DFT results

* Ca2NdAlO5 (space group P4mm): r2SCAN V/N 12.4 Å3/atom
* Rb2GeS3 (space group C2/m): r2SCAN V/N 38.8 Å3/atom